Calculated properties

Within CCSD(T)//ωB97X-D3(BJ), gaseous TiCl2Br (name: bromodichlorotitanium) (remark: not checked against measurements; a large triples correction) is found to have an adiabatic ionization potential of 8.73 eV.
Within ωB97M-V//ωB97X-D3(BJ), gaseous C7H8 (SMILES CCC1=CC=C[C]1) (remark: not checked against measurements; a ground state's spin is unsure) is found to have an adiabatic ionization potential of 8.04 eV.
Within r2SCAN ΔSCF on r2SCAN+rVV10 geometries, a surface F atom (bonded to Hf of the adsorbate; 0.2 Å below the adsorbate-free surface's top heavy atom) beside reacted HfCl4 (split into Cl3FHf (with F from the slab, on F) and Cl (on Si)) on F–Si(100)(2×1) with one Si–F bond per dimer atom (θ = 0.85 nm⁻²) (remark: its lab check passed, but had no case like this; other products may be lower) is found to have an EB(F 1s) (adsorbate-free surface E_vac = 0, calibrated to one experimental line) of 690.76 eV.
Within PBEsol ΔSCF on r2SCAN+rVV10 geometries, a Hf atom (in C6H15HfN2; bonded to 2 N and C, and to 2 O of the surface) of the adsorbed product of the step O-Hf(NEtMe)3* → O-Hf(NEtMe)(NMeCHMe)* + HNEtMe (earlier: Hf(NEtMe)4 binds at O-H and loses NEtMe as HNEtMe) on hydroxylated monoclinic HfO₂ (1̄11) facet with 2.3 terminal OH and 2.3 μ-OH groups per nm² (θ = 0.76 nm⁻²) (remark: its lab check passed, but had no case like this; its calibration, in a metal, may not carry over; the product may have lower forms; less sure for a transition metal in a compound) is found to have an EB(Hf 4f7/2) (adsorbate-free surface E_vac = 0, calibrated to one experimental line) of 20.18 eV.
Within r2SCAN, NbPd₂ (#71) (remark: not checked against measurements) is found to have a λep of 0.399, an electron–phonon transport coupling parameter λtr for current along a of 0.514, a λtr (∥ b) of 0.363, a transport electron-phonon coupling strength λtr for current along c of 0.378 and an ωln (log-averaged phonon frequency) of 16.2 meV.
A Cr atom occupying a Si lattice site in N₂OSi₂ (#36) was studied in r2SCAN, where its unpaired-spin count for q = +2 equals 0.0, its unpaired-spin count for q = +1 equals 1, its unpaired-spin count for q = 0 equals 2, its unpaired-spin count for q = -1 equals 3, its unpaired-spin count for q = -2 equals 4 and its unpaired-spin count for q = -3 equals 3.
NiP₂Zr₂ (#194) (r2SCAN-optimized geometry) was studied in r2SCAN, where its Sharvin conductance per unit area through the (0001) plane equals 0.158 ×10¹⁵ S/m², its Sharvin conductance per unit area through the (101̄0) plane equals 0.177 ×10¹⁵ S/m², its Sharvin conductance per unit area through the (112̄0) plane equals 0.174 ×10¹⁵ S/m² and its Sharvin conductance per unit area through the (101̄1) plane equals 0.176 ×10¹⁵ S/m².
Within rev-vdW-DF2, CH₂C* dissociation into CH₂* and C* on Ru(0001) is found to have a r‡(C–C), breaking bond of 2.03 angstrom, a ν‡ (magnitude of the imaginary frequency, fixed slab) of 341 cm-1, a net QTAIM charge on the adsorbate in the transition state of -0.79 e and an E_ZPE(TS) − E_ZPE(IS) of -0.10 eV.
Within ωB97M-V//ωB97X-D3(BJ), gaseous TiCpH (name: (cyclopentadienyl)hydridotitanium) (remark: a ground state's spin is unsure; more diffuse functions might bind the anion more) is found to have an energy change of the anion on relaxation from the neutral geometry of -0.03 eV.
The N interstitial in monoclinic O₂Zr was studied in r2SCAN (remark: the spin is unsure; a lower state may be missing), where its unpaired-spin count for q = +3 equals 0.0, its unpaired-spin count for q = +2 equals 1, its unpaired-spin count for q = +1 equals 0.0, its unpaired-spin count for q = 0 equals 1, its unpaired-spin count for q = -1 equals 0.0 and its on-site magnetic moment of N in the +2 charge state, integrated over the PAW sphere equals 0.52 μB.
the aqueous cleavage of the Zn-O bond of Zn(OH)(H2O)2-OZn(OH)(H2O)2 (a cluster model of an oxide of In, Ga, Zn or Sn, such as IGZO or ITO) by acid hydrolysis with H3O⁺ (3 further explicit waters, etchant at 1 mol/L, hydrolysis) was studied in r2SCAN-D4/SMD//B3LYP-D4 (remark: this method missed its lab check; a structure keeps a stray imaginary mode; includes the metal's uptake of water; the metal may hold too few waters; forms with a further bridge, which can be much lower, were left out), where its Gibbs free energy of association of the separated reactants into the reactant complex at 25 °C equals -48.5 kJ mol⁻¹.
A surface Al atom (bonded to 2 O and F, and to Cl of the adsorbate; 1.6 Å below the adsorbate-free surface's top heavy atom) beside reacted BCl3 (split into BCl2 (on O) and Cl (on Al)) on Al₂O₃ (amorphous, 7.2 surface F per nm²) (θ = 0.90 nm⁻²) was studied in r2SCAN+rVV10 (remark: one small patch, and a learned potential made the glass; the surface is metastable, as it has a lower form; other products may be lower), where its distance from Al to its nearest bonded O neighbour equals 1.74 angstrom, its Al-O bond length (max) equals 1.80 angstrom, its aluminum–fluorine bond length equals 1.78 angstrom and its Al–Cl(ads) bond length equals 2.09 angstrom.
A C atom (in C4H10AlO; bonded to 3 H and C; one of 2 alike) of the adsorbed product of the step N-H* + AlMe2(OiPr) → N-AlMe(OiPr)* + CH4 on AlN (101̄0) face with all top aluminum sites singly occupied by NH₂ and all top nitrogen sites singly occupied by hydrogen (θ = 1.08 nm⁻²) was studied in r2SCAN ΔSCF on r2SCAN+rVV10 geometries (remark: not checked against measurements; the product may have lower forms), where its C 1s core-level shift with respect to C bound to 3 H and one C in gas-phase dimethylaluminum isopropoxide (DMAI) equals -1.03 eV, its initial-state part of the C 1s shift (relative to C bonded to 3 H and C in gaseous AlMe2(OiPr)) equals 0.06 eV and its final-state (screening) part of the C 1s shift (relative to C bonded to 3 H and C in gaseous AlMe2(OiPr)) equals -1.09 eV.
Within r2SCAN+rVV10 + SOC, Ti adatom on a freestanding 1T-phase ZrS₂ monolayer (remark: such values missed their lab check) is found to have a trap level Et − Ev (2+/+) of 0.61 eV, a trap depth Ec − Et (2+/+) of 0.88 eV, a vacuum-referenced (+2/+1) charge transition level of -6.15 eV, a trap level Et − Ev (+/0) of 1.19 eV, a trap depth Ec − Et (+/0) of 0.30 eV and a vacuum-referenced (+1/0) charge transition level of -5.56 eV.
Within PBE0-D3(BJ)//ωB97X-D3(BJ), the gas-phase dissociative ionization e⁻ + InH2(SMe) → InH2⁺ + SMe + 2 e⁻ (remark: not checked against measurements) is found to have a minimum energy thermochemically required for the reaction at 0 K of 9.75 eV.
Within PBE0-D3(BJ)//ωB97X-D3(BJ), the gas-phase dissociative ionization e⁻ + WCl5 → WCl4⁺ + Cl + 2 e⁻ (remark: not checked against measurements) is found to have a minimum energy thermochemically required for the reaction at 0 K of 10.88 eV.
Within ωB97M-V//PBE0-D3(BJ), the gas-phase reaction Al(CH2CHCH2)(CH3)2 → Al(CH2CHCH)(CH3) + CH4 (remark: this method missed its lab check on main-group barriers) is found to have a ΔH‡(298 K), single step of 208.1 kJ mol⁻¹.
Within optB88-vdW//rev-vdW-DF2, SiH₃Cl adsorbed on the Si-terminated C54 TiSi₂(111) surface (remark: the same calculation in rev-vdW-DF2 missed its lab check on binding energies; a pose with a barely broken bond is lower; some starts fell apart, so it may be short-lived) is found to have an adsorption Gibbs free energy ΔG_ads(T, p) at T = 200 °C and p = 10 Pa, harmonic approximation of 0.71 eV, an adsorption Gibbs free energy ΔG_ads(T, p) at T = 300 °C and p = 10 Pa, harmonic approximation of 0.92 eV and an adsorption Gibbs free energy ΔG_ads(T, p) at T = 400 °C and p = 10 Pa, harmonic approximation of 1.12 eV.
Within r2SCAN+rVV10, the reaction Si-OH + HF → Si-F + H2O of one molecule with one Si-OH bond in amorphous SiO₂ with one OH group per six Si atoms (Si₃₆O₇₅H₆ model) (at one 1.62 Å bond picked for a low transition state, with the attacked Si bonded to 4 O, and the leaving O to 1 H and 1 Si at an angle of 118° to the bond, with the molecule beside it, before it reacts) (remark: the glass is a bond-switching model) is found to have a Si(attacked)–O(leaving) distance of 1.65 angstrom, a r(Si_attacked–F_molecule) of 3.51 angstrom, a distance d(F–H) between the molecule's F and the H being transferred of 0.98 angstrom and a distance between the leaving O and the transferred H of 1.51 angstrom.
Within LC-ωPBE-D3(BJ)/SMD//B3LYP-D4, the NH₃-assisted Si(OH)₃-N(SiH₃)₂ + H2O reaction (aqueous Si–N cleavage, silicon nitride cluster model) (3 added explicit waters, c(etchant) = 1 mol/L, along the associative path) (remark: this method missed its lab check) is found to have a Gibbs free energy of association of the separated reactants into the reactant complex at 25 °C of 8.5 kJ mol⁻¹, a G(TS1) − G(separated reactants) for Si–O bond formation with H transfer at 25 °C of 55.5 kJ mol⁻¹, a ΔG of the adduct intermediate with respect to the separate reactants at 25 °C of 45.6 kJ mol⁻¹, a Gibbs free energy of TS2 (Si–N bond cleavage with H transfer) relative to the separated reactants at 25 °C of 71.1 kJ mol⁻¹ and a relative Gibbs energy of the post-reaction complex (25 °C, separated reactants as zero) of -3.4 kJ mol⁻¹.
The etch reaction AlF3(s) + 2 HI(g) → AlFI2(g) + 2 HF(g) of bulk AlF3 (R-3c) was studied in RPBE//r2SCAN+rVV10 (remark: only r2SCAN+rVV10 has a lab check's verdict), where its overall reaction energy, normalised to the number of atoms removed equals 2.37 eV.
Within r2SCAN, wurtzite AlN co-doped with Ca (8.33% of cation sites) and Si (8.33% of cation sites) ((0001) monodomain film, in-plane biaxial strain +3%, a single quasi-random Al₄₀Ca₄Si₄N₄₈ configuration) (remark: not checked against measurements) is found to have a second-order elastic constant C11 of 304 GPa, a second-order elastic constant C12 of 94 GPa, a second-order elastic constant C13 of 105 GPa, a second-order elastic constant C33 of 262 GPa and a second-order elastic constant C44 of 116 GPa.
An O vacancy (charge +1; the missing O was bonded to 2 In and 1 Ga; nearest metals Ga at 1.8 Å, In at 2.1 Å, Zn at 3.3 Å, In at 3.5 Å and In at 3.7 Å) in amorphous InGaZnO4 of low density (4.75 g/cm³) was studied in HSE06 (remark: not checked against measurements; a learned potential made the glass), where its energy of charge state q minus the mean energy of states q−1 and q+1 (q is never stable when positive) equals 0.81 eV.
Within RPBE//rev-vdW-DF2, the reaction Si3H8* → SiH3SiH2* + SiH3* on Co/Si-terminated CoSi(100) (remark: an adsorbate has partly split; it probably has a faster way to split) is found to have an energy barrier for the surface reaction from the adsorbed initial state of 0.44 eV.